Within r2SCAN, As on Si's site next to N on C's site in 4H-SiC [P63mc] (in its lowest form at each charge) (remark: the pair may not be bound; not checked against measurements) is found to have an Ω_rel for q = +2 with EF at the valence-band maximum of 0.1 Å³, a relaxation volume of the defect with charge +2, electron chemical potential at the CBM of 0.8 Å³, a dE_f/dε_∥ ((001) biaxial strain, tension positive, charge state +2, EF = E_VBM) of -76 meV/%, a strain derivative of the defect formation energy for uniaxial stress along [100] (tensile strain positive), charge state +2, EF at the VBM, minimum over defect orientations of -32 meV/% and a formation energy change per unit tensile strain under [100] uniaxial stress, highest value over orientations, q = +2, EF at the valence band maximum of -27 meV/%. Within r2SCAN, the Y_Zr–Hᵢ complex in monoclinic zirconia (in its lowest form at each charge) (remark: not checked against measurements) is found to have a relaxation volume ΔV_rel of the 0 charge state of 6.2 Å³, a slope of the defect formation energy versus biaxial strain in the (001) plane (tensile positive) for charge state 0 of -147 meV/% and a strain derivative of the defect formation energy under uniaxial tension along [100], charge state 0 of -38 meV/%. Within HSE06, the Sc_Hf–Liᵢ complex in monoclinic hafnium oxide (in its lowest form at each charge) (remark: not checked against measurements) is found to have an Ω_rel for q = +1 with EF at the valence-band maximum of 2.0 Å³ and a relaxation volume of the defect with charge +1, electron chemical potential at the CBM of 2.0 Å³. An Agᵢ center in sapphire (alumina) (in its lowest form at each charge) was studied in HSE06 (remark: not checked against measurements), where its Ω_rel for q = +2 with EF at the valence-band maximum equals 19.1 Å³ and its relaxation volume of the defect with charge +2, electron chemical potential at the CBM equals 35.5 Å³. The As_Si–S_Si complex in diamond cubic silicon [No. 227] (in its lowest form at each charge) was studied in r2SCAN, where its Ω_rel for q = +1 with EF at the valence-band maximum equals 3.7 Å³, its relaxation volume of the defect with charge +1, electron chemical potential at the CBM equals 0.9 Å³, its dE_f/dε_∥ ((001) biaxial strain, tension positive, charge state +1, EF = E_VBM) equals -28 meV/%, its strain derivative of the defect formation energy for uniaxial stress along [110] (tensile strain positive), charge state +1, EF at the VBM, minimum over defect orientations equals -73 meV/% and its formation energy change per unit tensile strain under [110] uniaxial stress, highest value over orientations, q = +1, EF at the valence band maximum equals 46 meV/%. The Fe_Ga–Sn_Ga complex in beta-gallium oxide (in its lowest form at each charge) was studied in DD-r2SCAN (remark: not checked against measurements), where its relaxation volume ΔV_rel of the 0 charge state equals 10.6 Å³. The C_O–C_O complex in alpha-quartz silica [No. 154] (in its lowest form at each charge) was studied in HSE06 (remark: depends on the cell's size; not checked against measurements), where its Ω_rel for q = -1 with EF at the valence-band maximum equals -15.6 Å³ and its relaxation volume of the defect with charge -1, electron chemical potential at the CBM equals -32.4 Å³. Within DD-r2SCAN, the N_O–Zr_In complex in cubic indium oxide (in its lowest form at each charge) (remark: the pair may not be bound; not checked against measurements) is found to have an Ω_rel for q = +2 with EF at the valence-band maximum of 4.4 Å³, a relaxation volume of the defect with charge +2, electron chemical potential at the CBM of 15.8 Å³, a lowest (most negative or least positive) strain derivative of the formation energy among defect orientations, (001) biaxial tension, charge state +2, Fermi level at the valence band maximum of -115 meV/%, a biaxial strain coefficient of the defect formation energy ((001) plane, tensile positive), highest value over all orientations, charge state +2, Fermi energy at the valence-band edge of 37 meV/%, a strain derivative of the defect formation energy for uniaxial stress along [110] (tensile strain positive), charge state +2, EF at the VBM, minimum over defect orientations of -50 meV/% and a formation energy change per unit tensile strain under [110] uniaxial stress, highest value over orientations, q = +2, EF at the valence band maximum of 39 meV/%.